First-principles data

| compound | case | method | remark | shortest bond from adsorbate N to surface Zr [Å] | shortest bond from adsorbate Ta to surface O [Å] | largest change in Ta-N bond length on adsorption [Å] | largest change in C-N bond length on adsorption [Å] | largest change in C-H bond length on adsorption [Å] |
|---|---|---|---|---|---|---|---|---|
| Ta(NtBu)(NEt2)3 adsorbed on bare monoclinic ZrO2(-111) | 0.56 intact molecules per nm² | r2SCAN+rVV10 | at best metastable, as a reacted form is lower in r2SCAN+rVV10 | 2.33 | 2.24 | 0.263 | 0.029 | -0.014 |